Calculated properties

Si (Fd-3m), As on an interstitial site at the Shockley partial with a 90° angle between Burgers vector and dislocation line, Burgers vector 1/6⟨112⟩, line along ⟨110⟩, glide plane (111), core structure: glide set, with the double-period reconstruction, one defect per 15.4 Å of line; HSE06 on r²SCAN geometries (remark: the same calculation in r2SCAN missed its lab check; the core shifts or is rebuilt, so it depends on the defects' spacing); binding energy to the dislocation (positive if they attract, Fermi level 0.09 eV above the valence band): 2.36 eV; binding energy to the dislocation (positive if they attract, Fermi level 0.97 eV above the valence band): 2.74 eV
beta-Si3N4, Tc_Si defect, charge +1, spin 1, about Cs symmetry, nucleus: Si with 4 N at 1.71 to 1.75 Å, 2.95 Å from the atom with the most spin; r²SCAN on HSE06 geometries (remark: the isotropic part lacks core polarization); isotropic ²⁹Si hyperfine coupling a: -18.1 MHz; axial ²⁹Si hyperfine coupling b (A∥ = a + 2b): -1.38 MHz